r2SCAN+rVV10 run on a free-standing (110) film of 8 cation layers cut from polar orthorhombic (Pca21) HfO2, polar axis c, with 3 HF taken up on each face per 36 Å² cell (remark: the same calculation in HSE06 missed its lab check; sensitive to the arrangement of H; the k-mesh can miss a band edge) finished: depth of the bulk valence band maximum below the average of the two surface vacuum levels = 7.90 eV
r2SCAN+rVV10 run on a free-standing (001) film of 6 cation layers cut from non-polar orthorhombic (Pbcn) Hf0.5Zr0.5O2, indexed on a 5.0 × 5.7 × 5.2 Å cell, Hf and Zr in alternate planes, with 1 H2O taken up on each face per 28 Å² cell (remark: not checked against measurements; sensitive to the arrangement of H; the k-mesh can miss a band edge) finished: ionization energy averaged over both surfaces = 6.47 eV, electron affinity averaged over both surfaces = 1.79 eV, computed band gap (counting any surface states) = 4.67 eV